{"compound": "K7P3", "space_group": "R-3m", "method": "DFT-HSE06", "computed Eg^dir [eV]": 0.53}
{"compound": "PNSe", "space_group": "Pca21", "system": "NM calculation", "method": "r2SCAN+rVV10", "computed Eg^dir [eV]": 1.75}